DD-RSH-CAM gives the Pt(i) defect in ferroelectric lithium niobate a nearest-neighbour Pt–O distance, charge state 0 of 1.98 Å and a nearest-neighbour Pt–O distance, charge state -2 of 1.91 Å. DFT (r2SCAN) predicts that the Pt(Sc) defect in cubic scandium oxide (Wyckoff position 24d, coordinated by 6 O at an average distance of 2.12 Å) has a nearest-neighbour Pt–O distance, charge state -1 of 2.00 Å, a Pt dopant offset from the lattice site at q = -1 of 0.23 Å, a nearest-neighbour Pt–O distance, charge state -3 of 2.00 Å and a Pt dopant offset from the lattice site at q = -3 of 1.20 Å. DFT (r2SCAN) gives the Pt(La) defect in hexagonal lanthanum oxide (#164) a nearest-neighbour Pt–O distance, charge state +6 of 1.95 Å, a Pt dopant offset from the lattice site at q = +6 of 0.43 Å, a nearest-neighbour Pt–O distance, charge state +5 of 1.98 Å, a Pt dopant offset from the lattice site at q = +5 of 0.43 Å, a nearest-neighbour Pt–O distance, charge state +4 of 1.96 Å and a Pt dopant offset from the lattice site at q = +4 of 0.42 Å.